Simulation summary

silicon carbide (P6₃mc, no. 186), C-site O at an a-type TED, 4H polytype, Burgers vector 1/3⟨11-20⟩, line along [0001], glide plane (1-100), lowest core structure found, one defect per 10.1 Å of line / HSE06 on r2SCAN geometries (remark: the same calculation in r2SCAN missed its lab check in Si; may not be converged with the cell's size; a better reconstructed core would probably bind less) / defect–dislocation binding energy at midgap EF, q = 0 at the core and q = +2 in the bulk, positive for attraction: 4.58 eV / dislocation binding energy of the defect with charge +2, positive if attractive: 3.21 eV / dislocation binding energy of the defect with charge +1, positive if attractive: 4.69 eV / dislocation binding energy of the defect with charge 0, positive if attractive: 5.88 eV